Simulation summary

Formula & Symmetry & Case & Functional & Volume per atom [Å³/atom] \\
\hline
MoWO$_{5}$ & #12 & ordered C2/m structure with 86% unlike-atom pairs & PBEsol & 13.1 \\
V$_{2}$NiNa$_{2}$F$_{14}$ & #12 & - & PBE+U & 13.8 \\